{"formula": "Ti4Mg2O9", "sg": "P-3c1, No. 165", "xc": "DFT (r2SCAN)", "shear modulus [GPa]": 86, "Young's modulus [GPa]": 225}
{"formula": "Ru2Be2Al", "sg": "I4/mmm", "xc": "DFT (r2SCAN)", "remark": "the magnetic order is undecided", "largest atomic moment [μB]": 0.15, "magnetisation [T]": 0.00, "size of the spin polarisation at Fermi level [%]": 0.00, "lead of parallel spins over the best other order [meV per magnetic atom]": -1}